Simulation summary

compound, symmetry, system, theory, remark, result
tantalum carbide Ta₂C, P-3m1, "vacancy-mediated migration of Pt, on Ta's site, paired with a vacancy of Ta", RPBE on r2SCAN geometries, not checked against measurements; activation energies built on it missed their lab check, "Em in the (001) plane 2.92 eV; upper-bound activation energy for migration in three dimensions 5.19 eV; maximum saddle-point energy of the dopant-moving jumps, with the lowest dopant–vacancy pair as zero 1.84 eV"
"bare θ-TaN(0001), ending in Ta", -, "C atom (in CH2O; bonded to H and O, and to 3 Ta of the surface) of reacted HCOOH (split into CH2O (on Ta) and O (on Ta)), coverage 1.12 per nm²", PBEsol ΔSCF on r2SCAN+rVV10 geometries, "not checked against measurements; the surface is metastable, as it has a lower form; other products may be lower", C 1s CLS after adding the surface's pre-adsorption work function (ref. C bonded to H and 2 O in HCOOH gas) -5.77 eV
amorphous In-Zn mixed oxide with a molar In-to-Zn ratio of 1:1, -, "O atom (bonded to 2 In and 2 Zn; 3.66 Å from the defect) at an O vacancy with one H 2.3 Å away (charge -1; as H on metal; the missing O was bonded to 1 In and 3 Zn; the metals nearest to the vacant site are In at 1.9 Å, Zn at 2.0 Å, Zn at 2.2 Å, Zn at 2.2 Å and In at 3.0 Å)", HSE06 on r2SCAN geometries, "such values missed their lab check; a learned potential made the glass; it may ionize in a larger cell; metals trap two of the electrons, and in HSE06 such forms are almost never as stable as charge +1", ¹⁷O quadrupolar coupling constant C_Q 2.39 MHz
amorphous In-Zn mixed oxide with a molar In-to-Zn ratio of 2:1, -, "O atom (bonded to 3 In and 1 Zn at 2.01 to 2.19 Å), defect-free, quenched sample 4", LAK on r2SCAN geometries, such values missed their lab check; a learned potential made the glass, ¹⁷O quadrupolar coupling constant C_Q 1.22 MHz
Li/Hf co-doped rocksalt GaN with 8.33% Li and 16.7% Hf on the cation sites, -, "stress-free, one quasi-random Ga36Hf8Li4N48 cell", r2SCAN+rVV10, the same calculation in HSE06 missed its lab check, calculated electronic band gap (counting any defect levels) 1.97 eV
substitutional Zr at a top-layer Ni site of the Ni-terminated δ-Ni₂Si(100) surface, -, axes b < a < c, r2SCAN+rVV10 on rescaled rev-vdW-DF2 geometries, the same calculation in rev-vdW-DF2 missed its lab check on pure metals; the clean slab may be magnetic, substitution energy of Zr for Ni relative to solid Zr and ferromagnetic bulk Ni -0.29 eV
the aqueous oxidation of the Si-C bond of Si(OH)F2-CH2SiH3 (a cluster model of SiC or SiCO) by HO2⁻, -, "3 further explicit waters, etchant at 1 mol/L, multistep oxidation", ωB97M-V/SMD//B3LYP-D4, "this method missed its lab check; probably too high, as this functional overestimates saddles with a long O-O bond", "Gibbs energy of the second transition state relative to the separated reactants (C-O forms, Si-C breaks and O-O breaks, 25 °C) 89.2 kJ/mol"
2H-MoSe₂, -, Sc-on-Mo substitution, r2SCAN+rVV10 with HSE06 band edges, a charge may not be stable; this method missed its lab check, minimum stable charge q_min -3 e
PF* → F* + P* on Rh(100), -, -, r2SCAN+rVV10//rev-vdW-DF2, the same calculation in rev-vdW-DF2 missed its lab check, forward activation barrier from the adsorbed reactant 1.52 eV
amorphous Nb₂O₅ with one added Co atom, -, Fermi level at mid-gap, r2SCAN+rVV10 on r2SCAN geometries, not checked against measurements; a learned potential made the glass, most stable charge state 2 e
Sc-N bond breaking by HF₂⁻(aq) in ScN modeled as a Sc(OH)F(H₂O)-NHSc(OH)₂(H₂O) cluster, -, "3 further explicit waters, etchant at 1 mol/L, a path on which the metal first binds the new group", ωB97M-V/SMD//B3LYP-D4, "this method missed its lab check; includes the metal's uptake of water; the metal may hold too few waters; forms with a further bridge, which can be much lower, were left out", "electronic complexation energy (reactant complex minus separated reactants) -171.1 kJ mol⁻¹; ΔE_elec of TS1 (Sc-F formation) vs. separated reactants -162.5 kJ mol⁻¹; electronic energy of the first intermediate (bond intact, new non-water ligand on the metal) relative to the separated reactants -213.8 kJ mol⁻¹; ΔEel(TS2, Sc–F formation) vs. separated reactants -187.2 kJ mol⁻¹; IM2 electronic energy vs. isolated reactants (non-water ligand added to metal, target bond unbroken) -234.1 kJ mol⁻¹; ΔE‡_elec (separated reactants → TS3, Sc–N bond rupture with H transfer) -180.1 kJ mol⁻¹"
gaseous MoI3, -, name: molybdenum triiodide, G0W0@ωB97X-D3(BJ)//ωB97X-D3(BJ), not checked against measurements, "EB of occupied level 7 (numbered from the HOMO, degenerate levels grouped) 11.3 eV; EB of occupied level 8 (numbered from the HOMO, degenerate levels grouped) 11.3 eV; EB of occupied level 9 (numbered from the HOMO, degenerate levels grouped) 11.8 eV; EB of occupied level 10 (numbered from the HOMO, degenerate levels grouped) 11.9 eV; EB of occupied level 11 (numbered from the HOMO, degenerate levels grouped) 12.2 eV; EB of occupied level 12 (numbered from the HOMO, degenerate levels grouped) 21.1 eV"